Calculated properties

Q: What does rev-vdW-DF2//r2SCAN+rVV10 give for the reaction N-H* + HfCp2Cl2 → N-Hf(C5H5)2Cl* + HCl (HfCp2Cl2 = dichlorobis(cyclopentadienyl)hafnium) at a full inhibitor layer of acetic acid (bound by AcOH + NH2* → C2H3O2* + NH3; 4.3 per nm²), less one molecule per cell, on amorphous Si3N4 with 4.3 NH2 and 4.3 NH per nm² (1.16 nm² cell) (remark: not checked against measurements; its edge-sharing tetrahedra may be unusually reactive; one patch of a glass that a learned potential made; the slab has a lower form)?
A: The ΔE‡ relative to the separated reactants is 2.15 eV, the energy barrier with respect to the adsorbed state is 3.08 eV, the E<sub>TS</sub>(inhibited) − E<sub>TS</sub>(uninhibited), each at its best site is 2.10 eV and the ΔE<sub>r</sub> for non-interacting reactants going to non-interacting products is 1.07 eV.